hexagonal Al$_{5}$Ba$_{2}$InSr$_{3}$ (P$\bar{6}$m2); r²SCAN; real part of the dielectric function at 633 nm 0.57; imaginary permittivity ε″ at 633 nm 17
orthorhombic Au$_{2}$Pd$_{2}$Sn (Imma); r²SCAN; real part of the dielectric function at 633 nm -6.8; imaginary permittivity ε″ at 633 nm 14
D022 niobium trialuminide (I4/mmm); r²SCAN; real part of the dielectric function at 633 nm 18; imaginary permittivity ε″ at 633 nm 30
orthorhombic B$_{6}$Ta$_{2}$TiV$_{2}$ (Cmmm); r²SCAN; real part of the dielectric function at 633 nm 0.91; imaginary permittivity ε″ at 633 nm 20
orthorhombic GaIn$_{2}$Mg$_{4}$ (Cmcm); r²SCAN; real part of the dielectric function at 633 nm -25; imaginary permittivity ε″ at 633 nm 28
hexagonal PSn$_{2}$Zr$_{6}$ (P$\bar{6}$2m); r²SCAN; real part of the dielectric function at 633 nm -4.9; imaginary permittivity ε″ at 633 nm 21
Cu3TiTe2S2 (Cmm2); r²SCAN; real part of the dielectric function at 633 nm 9.2; imaginary permittivity ε″ at 633 nm 0.77
monoclinic BaBiPt$_{2}$Sb (P2$_{1}$/m); r2SCAN+rVV10; real part of the dielectric function at 633 nm -3.3; imaginary permittivity ε″ at 633 nm 12
tetragonal PVZr (P4/nmm); r²SCAN; real part of the dielectric function at 633 nm 1.7; imaginary permittivity ε″ at 633 nm 23
hexagonal B$_{4}$TaZr (P6/mmm); r²SCAN; real part of the dielectric function at 633 nm -6.5; imaginary permittivity ε″ at 633 nm 16
Y3Ni7Si2 (R-3m); r²SCAN; real part of the dielectric function at 633 nm -6.6; imaginary permittivity ε″ at 633 nm 20
Sr4Ag (Pm-3m); r²SCAN; real part of the dielectric function at 633 nm -8.8; imaginary permittivity ε″ at 633 nm 6.1
Ni3Cu2Al2 (C2/m); r²SCAN; real part of the dielectric function at 633 nm -9.7; imaginary permittivity ε″ at 633 nm 16
tetragonal AgRu$_{4}$Y$_{5}$ (P4/mmm); r²SCAN; real part of the dielectric function at 633 nm -1.1; imaginary permittivity ε″ at 633 nm 12
Sc4Ru2PdGa (R-3m); r²SCAN; real part of the dielectric function at 633 nm 1.6; imaginary permittivity ε″ at 633 nm 11
tetragonal PdPt$_{6}$Sn (P4/mmm); r²SCAN; real part of the dielectric function at 633 nm -8.3; imaginary permittivity ε″ at 633 nm 25